Simulation summary

monoclinic Sn<sub>6</sub>Te<sub>5</sub>S (#12) by r2SCAN+rVV10 → elastic constant C<sub>11</sub> 87.4 GPa, elastic constant C<sub>12</sub> 21.1 GPa, elastic constant C<sub>13</sub> 35.5 GPa, elastic constant C<sub>22</sub> 84.2 GPa, elastic constant C<sub>23</sub> 36.4 GPa, elastic constant C<sub>33</sub> 72.3 GPa
UTiI6 (C2/m) by r2SCAN+U+rVV10 → electron effective mass 2.30 m_e